Computed values

formula & space group & system & method & remark & result \\
\hline
bare Ir(111) & - & surface Ir atom (bonded to 9 Ir, and to Al of the adsorbate; level with the adsorbate-free surface's top heavy atom) beside the adsorbed product of the step AlHMe2 → AlMe2* + H*, coverage 0.98 per nm² & RPBE ΔSCF on r²SCAN+rVV10 geometries & its lab check passed, but had no case like this; the product may have lower forms & core-level Ir 4f7/2 binding energy (from the Fermi level, calibrated to one measured line) 60.31 eV; core-level Ir 4f7/2 binding-energy shift (relative to the substrate's own line) -0.49 eV \\
amorphous Ga-Zn mixed oxide with a molar Ga-to-Zn ratio of 5:1 & - & O atom (neighbours Ga at 1.83 Å (which has 4 O), Ga at 1.85 Å (3 O), Ga at 1.90 Å (5 O); 3.36 Å from the defect) at an O vacancy holding one H (charge 0; as H on metal; the missing O was bonded to 3 Ga; nearest metals Ga at 1.6 Å, Ga at 1.7 Å, Ga at 2.3 Å, Ga at 3.3 Å and Ga at 3.4 Å) & LAK on r²SCAN geometries & a learned potential made the glass; this form is never the stable one in HSE06 & net s spin on the atom (in its PAW sphere) 0.007 electrons; net p spin on the atom (in its PAW sphere) 0.057 electrons \\
the reaction Ru(cymene)(chd)* → Ru(chd)* + cymene* on Ru(10-15) precovered with 11.8 H per nm² & - & 1.69 nm² cell, chd: 1,3-cyclohexadiene, cymene: p-cymene & harmonic transition-state theory on RPBE//rev-vdW-DF2 & the barrier may be far too high, as the path may not begin at the reactant's lowest pose; the barrier may be far too high, as the top wasn't joined to the reactant; no saddle, as the path falls straight to the products; may be too fast, as any rise to the separated fragments isn't counted & log10 of the reaction probability per collision from the gas (300 °C, if the layer doesn't block it) -12.3 \\
attack of aqueous HF on Si(SiH$_3$)$_3$–H (molecular model of Si) with Si–H bond rupture & - & 2 further explicit waters, etchant at 1 mol/L, associative path & PBE0-D3(BJ)/SMD//B3LYP-D4 & this method missed its lab check; the change with temperature is unreliable & log10 of the Eyring rate per bond in s⁻¹ (80 °C, 1 mol/L of etchant) -7.0 \\
CH3CHI adsorbed on Mo(110) precovered with 1.7 PhEt per nm² & - & 1.75 nm² cell, PhEt: ethylbenzene & rev-vdW-DF2 & this method missed its lab check on clean surfaces; an adsorbed state may be short-lived; the search may have missed a lower arrangement of the layer & formation energy (against CH4(g), HI(g) and H2(g)) 2.44 eV \\
the reaction Cu(cyclo[CCH2CH2CHCHCH2CH2CH])* → Cu* + cyclo[CCH2CH2CHCHCH2CH2CH]* on Al/Cu-terminated θ-CuAl2(101) & - & - & rev-vdW-DF2 & this method puts whole depositions too far uphill & reaction energy (each species adsorbed separately) -0.12 eV \\
alpha-Al$_2$O$_3$ & - & Cl on the O site adjacent to Si on the Al site, charge -1, spin 1/2, about C1 symmetry, nucleus: Si with 3 O at 1.84 to 2.03 Å, part of the defect and with the most spin & r²SCAN on HSE06 geometries & the isotropic part lacks core polarization & isotropic ²⁹Si hyperfine coupling a -886 MHz; axial ²⁹Si hyperfine coupling b (A∥ = a + 2b) -77.9 MHz \\
interstitial H near the interface of SiO2 on the polar faces of 4H-SiC (model 3) & - & 2.4 Å into the amorphous SiO2 from interface 2, the C face, (000-1), of 4H-SiC against SiO2, bonded to 1 O at charge +1, bonded to 1 O at charge -1 & HSE06 hybrid DFT & one site in one model; shallow levels aren't counted; includes a wider rearrangement of the stack; its rebonding leaves an atom further out short of a bond; involves a charge that breaks a bond of the interface's own; the H stays a proton, with its electrons on the stack's own atoms; its depth differs with its charge & stable charge with the Fermi level at the VBM of 4H-SiC 1 e; stable charge with the Fermi level at the CBM of 4H-SiC -1 e \\
amorphous In-Zn mixed oxide with a molar In-to-Zn ratio of 5:1 & - & O atom (bonded to 4 In; 3.43 Å from the defect) at interstitial H (charge -1; as a hydroxyl; nearest metals Zn at 2.2 Å, In at 2.3 Å, In at 2.6 Å, In at 2.8 Å and In at 3.4 Å) & r2SCAN meta-GGA & such values missed their lab check; a learned potential made the glass; it may ionize in a larger cell; metals trap two of the electrons, and in HSE06 such forms are almost never as stable as charge +1; the sign means little, as η is near 1 & quadrupole coupling C_Q of ¹⁷O -1.51 MHz; field-gradient asymmetry η 0.94 \\
hydroxylated α-quartz SiO$_2$(0001) (9.7 geminal silanols/nm²) & - & etch step (*O)2SiF(OH) + HF(g) + NH3(g) → (*O)2SiF2 + H2O(g) + NH3(g) (HF replacing OH, with NH3 as the proton's relay), 1.44 nm² cell & transition-state theory on r²SCAN+rVV10 & this method missed its lab check on barriers; a higher saddle may lie on the way; a proton is already shared or passed in the adsorbed state; the products lie above the transition state; the saddle covers only a later part of the step; the saddle may be that of another motion & log10 of the rate constant of crossing the barrier in s⁻¹ (from the adsorbed state, 25 °C) 1.3; log10 of the rate constant of crossing the barrier in s⁻¹ (from the adsorbed state, 250 °C) 6.9; log10 of the rate constant of crossing the barrier in s⁻¹ (from the adsorbed state, 600 °C) 10.0 \\
oxygen vacancy with an added hydrogen atom near the interface of SiO$_2$ deposited on the polar faces of GaN & - & 2.5 Å into the amorphous SiO2 from interface 1, the Ga face, (0001), of GaN against SiO2 & TASK & one site in one model; one charge is only metastable; the passivant doesn't stay bonded at the defect; the same calculation in HSE06 missed its lab check & transition level above valence band of GaN (+2/+1) -0.03 eV \\
initially clean TiN(100) with 5.6/nm² of its N exchanged for O & - & recoil ejection of Ti from the surface, kick along the outward normal to the Ti atom, which has 3 Ti-N and 2 Ti-O bonds to the surface and lies 0.27 Å below the highest atom, 0.71 nm² cell at 0 K & RPBE on r²SCAN geometries & not checked against measurements; the free atom's calculated spin isn't the real one's & frozen-atom removal energy (to take neutral Ti far away with every atom frozen) 7.40 eV \\
HfO2 & Pca21 & Ta on Hf's site next to interstitial H, charge -1, spin 1/2, about C1 symmetry, nucleus: Hf with 7 O at 2.06 to 2.25 Å, 3.67 Å from the atom with the most spin & r²SCAN on HSE06 geometries & hardly checked against measurements for such a metal; the electron may be partly the host's own; the isotropic part lacks core polarization & isotropic ¹⁷⁷Hf hyperfine coupling a 5.03 MHz; axial ¹⁷⁷Hf hyperfine coupling b (A∥ = a + 2b) 0.34 MHz \\
InP & - & As on the In site, charge +1, spin 1/2, about Td symmetry, nucleus: In with 4 P at 2.56 to 2.57 Å, 6.5 Å from the atom with the most spin, mean of 12 alike & DD-PBE0 on HSE06 geometries & the isotropic part lacks core polarization & isotropic ¹¹⁵In hyperfine coupling a 17.1 MHz; axial ¹¹⁵In hyperfine coupling b (A∥ = a + 2b) 1.02 MHz \\
silicon (100) surface in the 2×1 reconstruction with one hydrogen atom at each end of every dimer & - & etch step (*Si)2(*SiH)SiBr + Br2(g) → (*Si)2SiBr2 + *SiHBr (Br2 breaking the Si-Si dimer bond), 1.18 nm² cell & r²SCAN+rVV10 & - & change in the cell's outward dipole (at the transition state, from the surface before the step) -0.37 e Å \\
Si0.5Ge0.5(100)-(2×1), with one H on each dimer atom & - & band of the Ge-H stretch of GeH bonded to three Si (one mode per cell) at the reacting site after the step Si-H* + Hf(NEtMe)4 → Si-Hf(NEtMe)3* + HNEtMe, 1.2 nm² cell & r²SCAN+rVV10 & not checked against measurements; one random arrangement of the alloy; the product may have lower forms & infrared intensity (per cell, field normal to the surface) 18 km/mol \\
gaseous POF & - & name: fluorooxophosphorus & binary-encounter-Bethe (BEB) theory on G0W0 levels//ωB97X-D3(BJ) & not checked against measurements & electron-impact ionization rate coefficient (Maxwellian electrons, kT = 2 eV) 3.9e-17 m³/s; electron-impact ionization rate coefficient (Maxwellian electrons, kT = 3 eV) 4.8e-16 m³/s; electron-impact ionization rate coefficient (Maxwellian electrons, kT = 5 eV) 4.2e-15 m³/s; electron-impact ionization rate coefficient (Maxwellian electrons, kT = 10 eV) 2.8e-14 m³/s \\
single Nb-for-Ru substitution 2.1 Å under the mixed Al–Ru termination of RuAl(110) & - & - & RPBE on rescaled rev-vdW-DF2 geometries & the same calculation in rev-vdW-DF2 missed its lab check on pure metals & substitution energy (Nb taken from solid Nb, Ru returned to solid Ru) -0.37 eV; segregation energy (from the like site 4.2 Å deep, negative if this site is favored) -0.87 eV \\
clean β-Mo$_2$N-structure W$_2$N(001), tetragonal phase & - & ordered monolayer of the thiol C10H5F17S (R-SH → RS* + ½ H2, R = 1H,1H,2H,2H-perfluorodecyl), 3.64 molecules per nm², 2 per cell & rev-vdW-DF2 & this kind of calculation missed its lab check & monolayer thickness (from the uncoated surface's top atom to the molecules', not counting H) 13.9 Å \\
adsorbate-free β-Si$_3$N$_4$(0001) & - & F atom (bonded to C; F-C 1.31 Å) of intact adsorbed octafluorocyclobutane, coverage 0.67 per nm² & PBEsol ΔSCF on r²SCAN+rVV10 geometries & its lab check passed, but had no case like this; the surface is metastable, as it has a lower form; at best metastable, as a reacted form is lower & core-level F 1s binding energy (from the vacuum level of the adsorbate-free surface, calibrated to one measured line) 694.62 eV \\
bare Co(0001) & - & surface Co atom (bonded to H and 9 Co; level with the adsorbate-free surface's top heavy atom; one of 3 alike) beside reacted AlHMe2 (split into CH3Al (on Co), H (on Co) and CH3 (on Co)), coverage 1.19 per nm² & RPBE ΔSCF on r²SCAN+rVV10 geometries & its lab check passed, but had no case like this; other products may be lower; about the mean of a spin-split line & core-level Co 2p3/2 binding-energy shift (relative to the substrate's own line) -0.13 eV \\
rutile SnO$_2$ & - & Ru on the Sn site, charge 0, spin 1, about D2h symmetry & HSE06 hybrid DFT & - & net spin on all the O atoms 0.43 electrons; net spin on all the Ru atoms 1.56 electrons; net spin on all the Sn atoms 0.00 electrons \\
one gallium atom on an unsupported 1H-phase MoTe$_2$ monolayer with one tellurium vacancy on the upper side & - & - & r²SCAN+rVV10 & this method missed its lab check & binding energy (at its deepest site, against the free atom, positive if bound) 3.56 eV; energy relative to the free atom (at the transition state for passing through) -0.10 eV; energy relative to bulk Ga (at its deepest site) -0.53 eV; energy relative to bulk Ga (at the transition state for passing through) 2.93 eV; energy relative to an adatom on the pristine sheet (at its deepest site) -2.17 eV; energy relative to an adatom on the pristine sheet (at the transition state for passing through) 1.28 eV \\
clean Cu(110) & - & ordered monolayer of the thiol C6H6S (R-SH → RS* + ½ H2, R = phenyl), 3.19 molecules per nm², 2 per cell & rev-vdW-DF2 & this kind of calculation missed its lab check; without the metal adatoms that real thiolates bind; a ring has leant over, and binds through its carbons & monolayer thickness (from the uncoated surface's top atom to the molecules', not counting H) 3.9 Å \\